palladium nickel silicide (PdNiSi) [No. 189], (10-10) slab, film thickness 21.1 Å by MACE-MPA-0 (machine-learned potential) => surface energy 1.66 J m-2
TiSiO4 [No. 65], (010) slab, film thickness 6.3 Å by vdW-DF-cx => surface energy 1.18 J m-2
α-cristobalite GeO2 [P41212], (001) surface, 12.6 Å film by DFT (PBEsol) => surface energy 1.54 J m-2
HfNbCN [No. 160], (11-20) slab, film thickness 7.9 Å by DFT-LDA => surface energy 3.44 J m-2
GeTe [Pnma], (001) surface, 4.3 Å film by PET-OMat-S (machine-learned potential) => surface energy 0.14 J m-2
orthorhombic MgSiO3 perovskite, (001) slab, film thickness 4.8 Å by DFT-LDA => surface energy 1.58 J m-2
hcp Mg, (10-10) slab, film thickness 5.5 Å by DFT (PBEsol) => surface energy 0.68 J m-2; vs lab value: Mg (P63/mmc): mean surface energy = 0.79 J/m²
ZrGeO4 [No. 65], (010) slab, film thickness 6.7 Å by DFT (PBEsol) => surface energy 0.92 J m-2
calcium magnesium oxide (CaMgO4) [No. 14], (001) slab, film thickness 5.2 Å by DFT (PBE) (remark: doubtful: it includes the strain energy of another functional's geometry) => surface energy 0.63 J m-2
scandium aluminum nitride (Sc5AlN6) [No. 12], (100) slab, film thickness 6.7 Å by DFT (PBEsol) (remark: doubtful: it includes the strain energy of another functional's geometry) => surface energy 1.25 J m-2
MgO [Fm-3m], (001) surface, 4.3 Å film by PBE+D4 (remark: doubtful: it includes the strain energy of another functional's geometry) => surface energy 1.14 J m-2; vs lab value: surface energy = 1.2 J/m² (rock-salt, (001) face)
CoPt [P2/m], (001) surface, 12.9 Å film by DFT (PBEsol) => surface energy 2.07 J m-2
Si5C [No. 44], (100) slab, film thickness 7.1 Å by MACE-MPA-0 (machine-learned potential) => surface energy 1.13 J m-2
karrooite (MgTi2O5) [Cmcm], (001) surface, 9.9 Å film by DFT (PBE) (remark: doubtful: it includes the strain energy of another functional's geometry) => surface energy 1.03 J m-2
indium gallium aluminum arsenide (In2GaAlAs4) [No. 8], (010) slab, film thickness 8.3 Å by DFT (PBEsol) => surface energy 0.61 J m-2
Zn2SSe [No. 156], (11-20) slab, film thickness 5.8 Å by PBE+D4 (remark: doubtful: it includes the strain energy of another functional's geometry) => surface energy 0.55 J m-2
SrCl2 [Pnnm], (010) surface, 16.6 Å film by r2SCAN+D3(BJ) (remark: doubtful: it includes the strain energy of another functional's geometry) => surface energy 0.36 J m-2
Co [Fm-3m], (110) surface, 3.7 Å film by SevenNet-0 (machine-learned potential) => surface energy 2.58 J m-2; vs lab value: Co (Fm-3m): mean surface energy = 1.95 J/m² (solid-vapour, near melting point)
ScHfSi [P63/mmc], (10-10) surface, 12.1 Å film by PET-OMat-S (machine-learned potential) => surface energy 1.51 J m-2
rhombohedral Bi [R-3m], (11-20) surface, 13.7 Å film by DFT (PBE) => surface energy 0.38 J m-2; vs lab value: Bi (phase not stated): mean surface energy = 0.55 J/m² (523 K)
hcp Pb, (0001) slab, film thickness 14.6 Å by PW91 (remark: doubtful: it includes the strain energy of another functional's geometry) => surface energy 0.31 J m-2; vs lab value: Pb (Fm-3m): mean surface energy = 0.56 J/m² (generally measured just below the melting point)
lead oxide (Pb2O3) [No. 14], (010) slab, film thickness 11.5 Å by r2SCAN meta-GGA (remark: doubtful: it includes the strain energy of another functional's geometry) => surface energy 0.78 J m-2
Mg2SSe [No. 156], (11-20) slab, film thickness 8.3 Å by PBE+D3(BJ) (remark: doubtful: it includes the strain energy of another functional's geometry) => surface energy 0.70 J m-2
L12 Cu3Au [Pm-3m], (111) surface, 8.6 Å film by WC => surface energy 1.64 J m-2
niobium sulfide (NbS2) [No. 141], (001) slab, film thickness 9.5 Å by DFT (PBEsol) => surface energy 0.60 J m-2
potassium sodium chloride (K2NaCl3) [No. 164], (11-20) slab, film thickness 6.5 Å by PET-MAD-S 1.6+D3(BJ) (machine-learned potential) => surface energy 0.40 J m-2
Ga3AlP3As [No. 160], (11-20) slab, film thickness 5.8 Å by DFT (PBE) (remark: doubtful: it includes the strain energy of another functional's geometry) => surface energy 0.78 J m-2
PbCdSSe [R3m], (11-20) surface, 8.3 Å film by DFT (PBEsol) (remark: doubtful: it includes the strain energy of another functional's geometry) => surface energy 0.39 J m-2
δ-AuSn [No. 194], (11-20) slab, film thickness 8.7 Å by PW91 (remark: doubtful: it includes the strain energy of another functional's geometry) => surface energy 0.57 J m-2
B20 MnSi [No. 198], (001) slab, film thickness 6.7 Å by DFT (PBEsol) => surface energy 2.49 J m-2
orthorhombic NiGe, (001) slab, film thickness 11.5 Å by r2SCAN meta-GGA => surface energy 1.59 J m-2
layered hexagonal AlN [No. 194], (11-20) slab, film thickness 13.2 Å by PET-OMat-S (machine-learned potential) => surface energy 2.00 J m-2